DFT results

Formula, Space group, Case, Method, Remark, Substitution energy [eV]
TaW3, "P4/mmm, No. 123", "molybdenum replacing tungsten (next to 8 W), substituted fraction x = 1/24", DFT (PBEsol), -, 0.03
PdZnF4, "I-4, No. 82", "bromine replacing fluorine, substituted fraction x = 1/16", HSE06 hybrid DFT, -, 1.86
LaSbP2, "Cm, No. 8", "strontium replacing lanthanum, substituted fraction x = 1/9", r2SCAN+rVV10, -, 1.49
rhombohedral Sb, R-3m, "Pd substituting for Sb, 1 in 32", r2SCAN meta-GGA, -, 0.29
W5Si3, C2/c, "In substituting for W (6-fold site), 1 in 20", PET-MAD-S 1.6 (machine-learned potential), -, 3.09
CaY2ZrAs4, "P2/m, No. 10", "lanthanum replacing calcium, substituted fraction x = 1/4", r2SCAN meta-GGA, -, -0.81
Ca2LaNbO6, "R3, No. 146", "phosphorus replacing oxygen (next to 2 Ca, 1 La and 1 Nb), substituted fraction x = 1/18", HSE06 hybrid DFT, -, 6.12
Sr2Ag3ZnAl4, "C222, No. 21", "gold replacing silver (4-fold site), substituted fraction x = 1/9", HSE06 hybrid DFT, -, -0.97
FrPbSb, C2/m, "Sn substituting for Sb, 1 in 12", DFT (PBEsol), -, 0.54
Heusler NbRu2Al, -, "silicon replacing aluminum, substituted fraction x = 1/8", r2SCAN meta-GGA, -, 0.61
Bi2Al4O9, "Pbam, No. 55", "arsenic replacing oxygen (site 3 of 4), substituted fraction x = 1/18", r2SCAN meta-GGA, -, 8.03
Fe4Co3Pd, "I4/mmm, No. 139", "ruthenium replacing cobalt (next to 4 Co and 8 Fe), substituted fraction x = 1/12", MACE-MPA-0 (machine-learned potential), doubtful: it relaxed to a cell whose proportions differ from the given one's by over 8%, 0.68
VSi2, I4/mmm, "Ge substituting for Si, 1 in 18", r2SCAN meta-GGA, -, 0.64
Mn3Rh2Se8, "C2/m, No. 12", "ruthenium replacing rhodium, substituted fraction x = 1/4", MACE-MPA-0 (machine-learned potential), not the ground state, 0.60
PdCu6Zn, "P-6m2, No. 187", "tin replacing zinc, substituted fraction x = 1/6", r2SCAN meta-GGA, -, 0.35
Pt2AgSe4, "P2/m, No. 10", "bromine replacing selenium (next to 1 Ag and 3 Pt), substituted fraction x = 1/16", MACE-MPA-0 (machine-learned potential), -, 0.53
HfNi4Si2, P42/mnm, "Sn substituting for Si, 1 in 8", GAM, -, 2.65
M-type LuTaO4, -, "gold replacing tantalum, substituted fraction x = 1/4", HSE06 hybrid DFT, -, 13.20
cubic SrTiO3, -, "tungsten replacing titanium, substituted fraction x = 1/8", WC, doubtful: it includes the strain energy of another functional's geometry, 3.54
Nb2MoSi2, P4/mbm, "Ta substituting for Mo, 1 in 6", HSE06 hybrid DFT, -, -0.55
Mg2Hf2Ti, I4/mmm, "Li substituting for Mg, 1 in 10", DFT (PBEsol), -, 0.18
NbMnPt14, "P4/mmm, No. 123", "palladium replacing platinum (site 1 of 5), substituted fraction x = 1/28", r2SCAN meta-GGA, doubtful: it includes the strain energy of another functional's geometry, -0.24
cotunnite HfO2, "Pnma, No. 62", "magnesium replacing hafnium, substituted fraction x = 1/8", HSE06 hybrid DFT, doubtful: it includes the strain energy of another functional's geometry, 8.16
Hf5TiN6, "R32, No. 155", "sodium replacing hafnium (site 1 of 2), substituted fraction x = 1/20", PET-OMat-S (machine-learned potential), -, 2.80
ScRh4, "C2/m, No. 12", "lanthanum replacing scandium, substituted fraction x = 1/6", r2SCAN+SOC, -, 1.69
B2 PdCu, "Pm-3m, No. 221", "magnesium replacing copper, substituted fraction x = 1/16", PET-OMAD-S (machine-learned potential), -, -1.51
infinite-layer CaCuO2, -, "iron replacing calcium, substituted fraction x = 1/8", OFR2, doubtful: it includes the strain energy of another functional's geometry, 4.81
CrAlF6, "P-31c, No. 163", "zinc replacing aluminum, substituted fraction x = 1/6", r2SCAN+rVV10, -, 6.70
Ti2ZnSb3, "P-4m2, No. 115", "gold replacing zinc, substituted fraction x = 1/4", DFT-LDA, doubtful: it includes the strain energy of another functional's geometry, 0.10
SrGa4O7, "C2/c, No. 15", "tin replacing gallium (site 1 of 2), substituted fraction x = 1/8", SevenNet-0 (machine-learned potential), -, 1.92
TaCuZn2, "P4mm, No. 99", "indium replacing zinc (next to 4 Ta and 8 Zn), substituted fraction x = 1/16", r2SCAN meta-GGA, -, 0.46
Sn3Ge3Si8, R3m, "H substituting for Ge (site 3 of 3), 1 in 9", HSE06 hybrid DFT, -, 2.35